First-principles data

Task: estimate the DD-RSH-CAM result for a Zr_Y center in rhombohedral YOF.
Answer: shortest Zr–O bond length, q = -5 2.17 angstrom and Zr dopant offset from the lattice site at q = -5 0.42 angstrom